Computed values

hexagonal La2O3 [P-3m1], Si on La's site, charge +1, nearly C3v symmetry | RPBE at r2SCAN's lattice | mean separation of the defect's silicon atom from 4 neighbouring oxygen atoms 1.670 Å